Simulation summary

[DFT-PBEsol] wurtzite ZnSe [P63mc]: calculated minimum direct energy gap = 1.275 eV; vs expt.: band gap 2.8 eV (wurtzite, 0 K, direct)